First-principles data

Q: What does TASK give for Sc2SnO4 (space group Pnma)?
A: The calculated TASK lowest direct band gap minus fundamental band gap is 0.12 eV.

Task: estimate the DEVSIM, from AMSET on HSE06's bands result for PbSn2O6 (space group P321).
Answer: NMOS drive current 908 μA/μm

Task: estimate the r²SCAN result for the (100) surface of Cu2CdGeTe2S2 (space group C2).
Answer: ionization energy 4.9 eV

Q: What does r2SCAN+rVV10 give for Ti3Rh3SiP2 (space group P-62m)?
A: The shear modulus is 103 GPa and the E is 268 GPa.

Task: estimate the r²SCAN result for Dy2Ni3B6 (space group Cmmm).
Answer: density ρ 8.19 g/cm^3, formation energy with respect to competing phases 4 meV per atom and total density of states (TDOS) at E_F 0.32 per eV per atom

Task: estimate the r2SCAN, of the electrons alone, at long wavelengths result for TiO(SeO3) (space group P2_12_12_1).
Answer: n 2.160 and refractive index anisotropy (Δn) 0.103

Task: estimate the r2SCAN+rVV10 result for TiTaN2 (space group P6_3/mmc).
Answer: shear modulus 193 GPa and E 483 GPa

Task: estimate the r²SCAN result for magnesium dititanate (space group C2/c).
Answer: density ρ 3.96 g/cm^3, formation energy with respect to competing phases 23 meV per atom and crystal binding energy relative to isolated atoms 6.41 eV per atom
As measured, MgTi2O5 (Cmcm) has a density of 3.58 g/cm³.

Task: estimate the DFT-LDA result for Ca2PbH (space group P4/nmm).
Answer: density ρ 5.43 g/cm^3, formation energy with respect to competing phases 88 meV per atom and total density of states (TDOS) at E_F 0.59 per eV per atom

Task: estimate the r²SCAN result for AgCu2Sc3Se6 (space group P2/m).
Answer: volume per atom 21 A^3/atom

Q: What does anisotropic Eliashberg theory in PBEsol give for NbTcSi (space group P-62m)?
A: The critical temperature within the anisotropic Migdal–Eliashberg formalism is 15.0 K.

Q: What does r²SCAN give for Mo3O6F2 (space group P2/m) (nonmagnetic calculation)?
A: The volume per atom is 14 A^3/atom.

Task: estimate the Boltzmann equation in PET-MAD, on a structure that the potential relaxed and DFT didn't result for KAl11O17 (space group R3m) (temperature: 300).
Answer: off-diagonal share of the lattice thermal conductivity at 300 K in an MLIP-based BTE calculation 12.86 %, 4ph share of the total scattering rate of heat-carrying phonons at 300 K (phonon BTE with an ML potential) 4.1 %, mean free path above which phonons carry half of the heat at 300 K (Boltzmann transport, machine-learned potential) 11.8 nm, lattice thermal conductivity along the a axis at 300 K from the Boltzmann transport equation with a machine learning interatomic potential 8.05 W m⁻¹ K⁻¹, BTE-calculated LTC along the b axis at 300 K using a machine-learning force field (MLFF) 8.05 W m⁻¹ K⁻¹ and lattice thermal conductivity along [001] at 300 K obtained by solving the BTE with MLIP force constants 3.34 W m⁻¹ K⁻¹

Task: estimate the r²SCAN result for the (011) face of YFeB2 (space group Pnma).
Answer: specific surface energy 2.0 J/m²

Task: estimate the r²SCAN result for CrB-type ScGa.
Answer: ΔE_f -0.7 eV per atom

Task: estimate the r²SCAN result for In6MoO12 (space group R-3).
Answer: density ρ 6.94 g/cm^3, formation energy with respect to competing phases 32 meV per atom and crystal binding energy relative to isolated atoms 4.72 eV per atom